Simulation summary

DFT-r2SCAN predicts that Ca4O3 (Pm-3m) has a calculated band gap of 0.00 eV.

DFT-r2SCAN predicts that La2O5W (P-1) has a formation energy of -3.10 eV per atom.

DFT-r2SCAN gives AlHf3MnV7 (P3m1) a density of 8.30 g/cm³, an energy above competing phases of 118 meV/atom, a cohesive energy of 4.91 eV/atom and a states at Fermi level of 0.94 per eV per atom.

DFT-r2SCAN gives Mg2O3Zr (I-4m2) a density of 4.81 g/cm³, an energy above competing phases of 129 meV/atom, a cohesive energy of 5.76 eV/atom and a states at Fermi level of 0.13 per eV per atom.

DFT-r2SCAN gives Co3FeMgY (R3m) a largest atomic moment of 2.72 μB, a magnetisation of 0.86 T, a size of the spin polarisation at Fermi level of 43 % and a lead of parallel spins over the best other order of 95 meV per magnetic atom.

r2SCAN+U predicts that Fe3GaNi2O8 (R3m) has a density of 5.43 g/cm³ and an energy above competing phases of 80 meV/atom.

diffusion Monte Carlo on cohesion (with LDA's fixed nodes, against r2SCAN) predicts that C3Sc4 (I-43d) has a correction by diffusion Monte Carlo to the cohesive energy of -0.22 eV per atom.

DFT-r2SCAN gives the (10-10) surface of Li2Ca2NdYF12 (P3) (another cut) (remark: perhaps lowered by a distortion) a surface energy of 1.05 J/m².

DFT-r2SCAN gives WMoMn2 (Fm-3m) a formation energy of 0.26 eV per atom.

DFT-r2SCAN predicts that CrSb2O4 (P42/mbc) has a largest atomic moment of 2.40 μB, a magnetisation of 0.00 T, a size of the spin polarisation at Fermi level of 0.00 % and a lead of parallel spins over the best other order of -39 meV per magnetic atom.

r2SCAN+U+rVV10 gives ordered MoOBr0.5Cl2.5 (Pc) a density of 3.50 g/cm³ and an energy above competing phases of 20 meV/atom.

DFT-r2SCAN predicts that Ca9Li2N4Ni2Pd5 (Pmm2) has a bulk modulus of 68 GPa.